Simulation summary

At the PBE0-D3(BJ)//ωB97X-D3(BJ) level, the gas-phase dissociative ionization e⁻ + ZrCp2Me → ZrCpMe⁺ + Cp + 2 e⁻ (remark: not checked against measurements) shows a thermochemical threshold at 0 K of 10.33 eV. According to dielectric-dependent range-separated hybrid r2SCAN, the Sc adatom defect in free-standing monolayer h-BN has a thermodynamically stable charge state with the Fermi level at mid-gap of 1 e, a highest thermodynamically stable charge state of 2 e and a q_min (stable charge states) of -1 e. At the r2SCAN + T-matrix and Boltzmann transport level, Zn substituting for Be (Zn(Be)) in bromellite (BeO) (neutral defect, directionally averaged) (remark: this method missed its lab check) shows a lattice heat conductivity for 1 × 10¹⁷ defects per cubic centimetre at 300 K of 353 W m⁻¹ K⁻¹, a phononic thermal conductivity at 300 K with 1 × 10¹⁸ defects per cubic centimeter of 347 W m⁻¹ K⁻¹, a k_L (300 K, defect conc. 1e19 cm⁻³) of 308 W m⁻¹ K⁻¹, a phononic thermal conductivity at 300 K with 1 × 10²⁰ defects per cubic centimeter of 171 W m⁻¹ K⁻¹ and a phonon heat conductivity for 1 × 10²¹ defects per cubic centimeter at 300 K of 47.0 W m⁻¹ K⁻¹. According to rev-vdW-DF2, the reaction BHF2* → BF2* + H* on Ru(0001) (remark: not checked against measurements) has a reaction energy at infinite separation of the adsorbed species of -0.13 eV. According to rev-vdW-DF2, a cluster of 6 Ru atoms on the bare monoclinic ZrO₂(-111) surface (adsorbed without reacting with the surface) (remark: the same calculation in r2SCAN+rVV10 missed its lab check; the flat form isn't level) has an energy of the heaped or upright form less the flat-lying form of -1.86 eV. At the ωB97M-V//ωB97X-D3(BJ) level, the gas-phase dissociation IrF5 → IrF4 + F (remark: not checked against measurements; includes a large, rough spin-orbit shift) shows a bond dissociation energy at 0 K of 1.88 eV. According to rev-vdW-DF2, an ordered monolayer of the phosphonic acid C8H19O3P (R-PO(OH)2 → RPO3* + H2, R = octyl) on bare TiN(100) (4.48 molecules per nm², 2 per cell) has a number of gauche defects in the chains of 0 per cell, a number of adsorbate–surface bonds averaged over the molecules of 2.5 per molecule and a bond length ⟨r(O_mol–Ti_surf)⟩ of 1.91 angstrom. At the rev-vdW-DF2 level, SiN(C(CH₃)(NCH(CH₃)₂))(CH(CH₃)₂) adsorbed at the CoSi(100) facet with mixed cobalt and silicon termination shows a nearest surface Co distance from adsorbate N of 2.05 angstrom, a minimum Si-Si bond length between adsorbate and surface of 2.29 angstrom, a nearest surface Co distance from adsorbate Si of 2.39 angstrom, a maximum C–C bond distance in the adsorbate of 1.53 angstrom, a max. C-N bond length (adsorbate) of 1.50 angstrom and an internal N-Si bond length of the adsorbate of 1.77 angstrom. According to rev-vdW-DF2, the reaction 4/3 CoAl(s) + [CoCl2]2(g) → 4/3 AlCl3(s) + 10/3 Co(s) (remark: this method missed its lab check, putting depositions too far uphill) has an electronic energy change of the reaction, ΔE of -5.51 eV, a free energy of reaction, ΔG_r, at 200 °C and a partial pressure of 1 bar for each gas of -4.16 eV, a free energy of reaction, ΔG_r, at 300 °C and a partial pressure of 1 bar for each gas of -3.89 eV and a free energy of reaction, ΔG_r, at 400 °C and a partial pressure of 1 bar for each gas of -3.63 eV. According to DD-PBE0 on r2SCAN geometries, a single K interstitial in amorphous SiOₓ, x = 1.5 (E_F = (E_VBM + E_CBM)/2) (remark: not checked against measurements; the glass is a bond-switching model) has a most stable charge state of 1 e. At the r2SCAN meta-GGA level, a Zn atom (bonded to 4 O; 3.29 Å from the defect) at interstitial H (charge -1; as a hydroxyl; nearest metals Zn at 2.6 Å, Ga at 2.6 Å, In at 2.8 Å, Ga at 2.9 Å and Zn at 3.3 Å) in In-Ga-Zn oxide (amorphous, 3:2:1 metal atomic ratio) (remark: not checked against measurements; a learned potential made the glass; metals trap two of the electrons, and in HSE06 such forms are almost never as stable as charge +1; includes a lasting rearrangement of the glass; without the cell's charged background, about 0.2 eV higher per unit of positive charge; with the core hole its sign may differ) shows an initial-state Zn 1s core-level binding energy shift relative to the Zn average in the defect-free film of -0.40 eV and an initial-state Zn 1s core-level binding energy shift relative to the same atom in the defect-free structure of 0.21 eV. According to RPBE//rev-vdW-DF2, the surface reaction AlH₂(N(CH₃)₃)(ads) → AlH₂(ads) + N(CH₃)₃(ads) on Ni(111) (remark: only an estimate, as no saddle converged; a reactant or product has no intact minimum; further bonds break past the saddle) has a transition-state energy relative to the adsorbed reactant of 1.58 eV. At the DFT (PBEsol) level, the band of the C-C stretch of CH3 bonded to C (mixed with the wag of CH2 bonded to C and Si; one mode per cell) at the reacting site after the step Si-H* + Si(nPr)Cl3 → Si-Si(nPr)Cl2* + HCl on H-passivated Si(100)-2×1 surface made up of H–Si–Si–H dimers (cell area 1.2 nm²) (remark: the product may have lower forms) shows an average bond length for the stretching mode of 1.521 angstrom. At the HSE06 on r2SCAN geometries level, a recoiling C atom in SiC (space group P63mc) (4H polytype, on one of the polytype's inequivalent sites, bonded to 4 Si, 192-atom cell at 0 K, kicked along [-0.03 -0.97 1 0.8], 57° from pointing at a bonded neighbour, on a line that passes 1.6 Å from the Si atom 4.1 Å ahead, one trajectory after a recoil of 22.6 eV) (remark: not checked against measurements) shows a highest potential energy of any trajectory frame, referenced to the ideal crystal of 19.96 eV. At the PBE0-D3(BJ)//ωB97X-D3(BJ) level, the gas-phase dissociative electron attachment e⁻ + AlMe2(SMe) → AlMe2 + SMe⁻ (remark: not checked against measurements) shows a thermochemical threshold at 0 K of 2.11 eV. At the DD-RSH-CAM level, a Ta interstitial defect (Taᵢ) in rhombohedral TiZrPb₂O₆ (space group No. 160) (remark: a lower state may be missing; the guest may have taken a host atom's site; spin-orbit coupling matters here, and is left out; less sure for a partly filled d or f shell; this method missed its lab check) shows a (3+/4+) charge transition level above the VBM of 3.53 eV and a (3+/4+) charge transition level below the CBM of 0.85 eV. At the r2SCAN-D4//ωB97X-D3(BJ) level, the gas-phase ion-pair formation e⁻ + OsOF4 → OsF4⁻ + O⁺ + e⁻ (remark: not checked against measurements) shows a thermochemical threshold at 0 K of 15.06 eV. At the HSE06 on r2SCAN geometries level, an excess Li atom in non-crystalline LaAlO₃ (charge state q = +1, arithmetic mean over cells) (remark: not checked against measurements; a learned potential made the glass) shows an E_m (10 Å, from lowest-energy site) of 1.59 eV. According to TASK on r2SCAN geometries, GaAs (F-43m) at a substitutional Si doping level of 6.9×10²⁰ cm⁻³ (As-site dopant fraction x = 3.12%) (neutral dopants in a periodic supercell, undoped r2SCAN lattice parameters, without SOC) (remark: the same calculation in HSE06 missed its lab check) has a doping-induced increase in optical bandgap of 0.383 eV, a hole Drude effective mass of 0.397 m0 and a Drude plasma frequency of 1.54 eV. According to ωB97X-D3(BJ), gaseous OsH4⁺ (doublet, cation of: osmium tetrahydride) has an E_ZPE of 0.760 eV, a lowest normal-mode frequency (harmonic) of 262 1/cm and a maximum harmonic vibrational wavenumber of 2421 1/cm. According to r2SCAN meta-GGA, antipolar Pbca Hf₀.₅Zr₀.₅O₂ co-doped with 6.25% Al and 3.12% Ce on the cation sublattice and charge-compensated by 1.56% vacancies on the O sublattice (relaxed lattice parameters and positions (zero stress), one Zr₁₅Hf₁₄Al₂CeO₆₃ SQS, no configurational averaging) (remark: not checked against measurements) has an energy referenced to the polar Pca21 structure of -4.3 meV per formula unit. At the rev-vdW-DF2 level, the Langmuir–Hinshelwood step Rh(CH₂CHCH₂)₃* + H* → Rh(CH₂CHCH₂)₂* + CH₃CHCH₂* on the (111) surface of Rh precovered with 12.7 H per nm² (surface cell area 1.57 nm²) (remark: this method missed its lab check on clean surfaces' barriers; the path may rise further; only an estimate, as no saddle converged) shows an activation energy relative to the separately adsorbed reactants of 0.47 eV. At the HSE06 (relaxed in HSE06) + transition-state theory with r2SCAN prefactors level, interstitial H in amorphous Ga-Zn oxide (Ga:Zn = 1:2) (156-atom sample no. 7) (remark: a learned potential made the glass; the activation energy is too high, to judge by measurements) shows a log10 of the defect diffusion coefficient in cm²/s for charge state +1 at 100 °C of -20.7, a log10 of the defect diffusion coefficient in cm²/s for charge state +1 at 200 °C of -16.6, a log10 of the defect diffusion coefficient in cm²/s for charge state +1 at 300 °C of -13.9 and a log10 of the defect diffusion coefficient in cm²/s for charge state +1 at 400 °C of -12.0. At the transition-state theory on r2SCAN+rVV10 level, the reaction O-H* + HfCl4 → O-HfCl3* + HCl at a full inhibitor layer of acetic acid (bound by AcOH + OH* → C2H3O2* + H2O; 3.4 per nm²), less one molecule per cell, on a-SiO₂ (4.1 OH/nm²) (10 Pa gas pressure, 1.45 nm² cell) (remark: not checked against measurements; one patch of a glass that a learned potential made; the slab has a lower form; with estimated vibrations) shows an activation energy for reaction out of the adsorbed state from the Arrhenius equation at 250 °C of 0.76 eV, a log10 of the pre-exponential factor for the reaction from the adsorbed state in s⁻¹ at 250 °C of 13.1, a base-10 logarithm of the unimolecular rate constant from the adsorbed state in s⁻¹ at 250 °C of 5.8, a log10 k_r (reverse reaction, k_r in s⁻¹) at 250 °C of 10.8 and a log10 of the fraction of impinging molecules that react at 250 °C of -0.2. At the scalar-relativistic PBE0 level, an isolated system of one neutral antimony atom and one neutral tantalum atom (lowest unrestricted SCF solution located) (remark: unlike r2SCAN's) shows a difference between the numbers of majority- and minority-spin electrons at 1.1 Å of 0.00 and a difference between the numbers of majority- and minority-spin electrons at 2 Å of 0.00. According to PBE0-D3(BJ)//ωB97X-D3(BJ), the reaction WClBr(g) → WCl(g) + Br(g) (remark: not checked against measurements; a ground state's spin is unsure) has a bond dissociation energy at 0 K of 3.89 eV. At the DD-PBE0 on HSE06 geometries level, Ca substituting for In (Ca(In)) in bixbyite In₂O₃ (charge 0, spin 1/2, on the In site with 6 O at a mean 2.18 Å, about C1 symmetry, nucleus: In with 5 O at 2.08 to 2.21 Å, 2.53 Å from the atom with the most spin) (remark: a lower, rearranged state exists; the isotropic part lacks core polarization) shows an indium-115 isotropic HFC constant of -224 MHz and an anisotropic ¹¹⁵In hyperfine interaction constant b (A∥ = a + 2b) of -2.93 MHz. According to transition-state theory on ωB97M(2)//PBE0-D3(BJ), the gas-phase reaction MoCpMe(CO)3 + SiH4 → MoCpH(CO)3 + SiH3Me (remark: not checked against measurements; oxidative addition wasn't searched) has a log10(k_obs/s⁻¹) under pseudo-first-order conditions, 100 Pa co-reactant, 200 °C of -20.4, a log10(k_obs/s⁻¹) under pseudo-first-order conditions, 100 Pa co-reactant, 300 °C of -16.4 and a log10(k_obs/s⁻¹) under pseudo-first-order conditions, 100 Pa co-reactant, 400 °C of -13.6. At the DFT (PBEsol) level, Sc-doped wurtzite AlN with Sc on 16.7% of cation sites (ε = +1% (biaxial), (0001) film, Al₄₀Sc₈N₄₈ SQS supercell, collective wurtzite-to-wurtzite inversion via the layered-hexagonal geometry) shows a spontaneous polarization P_s (half the switched charge along c) of 116.3 μC cm⁻². According to r2SCAN meta-GGA, a free-standing 2.95 nm thick (110) film of RhAl (space group Pm-3m) (14 atomic layers) has a DOS at E_F of 0.245 states/(eV atom). At the rev-vdW-DF2//r2SCAN+rVV10 level, the etch reaction SrF2(s) + H2(g) → SrHF(g) + HF(g) of crystalline SrF₂ (space group Fm-3m) (remark: only r2SCAN+rVV10 has a lab check's verdict) shows an overall energy of reaction per atom etched of 6.41 eV. At the optB88-vdW//rev-vdW-DF2 level, CFCOH on the (111) surface of copper (remark: the same calculation in rev-vdW-DF2 missed its lab check) shows an adsorbate binding energy (negative = attractive) of -2.62 eV and a formation energy w.r.t. H₂O(g) + CH₄(g) + HF(g) + H₂(g) of 4.44 eV.